Simulation summary

| crystal | functional | remark | ΔE_rxn (species adsorbed separately) [eV] |
|---|---|---|---|
| CH2C(CH)OH(ads) → CH2C(CH)O(ads) + H(ads) on the Ru(10-11) surface | rev-vdW-DF2 | not checked against measurements | -0.46 |